Computed values

A Hf_Al center in wurtzite AlN (P63mc, no. 186) (q = +1) was studied in r²SCAN, where its distance from Hf to N (the 3 nearest N) equals 2.02 Å, its stretching force constant between Hf and N (the 3 nearest N) equals 16.5 eV/Å², its distance from Hf to N (the 4th nearest N) equals 2.04 Å and its stretching force constant between Hf and N (the 4th nearest N) equals 13.8 eV/Å².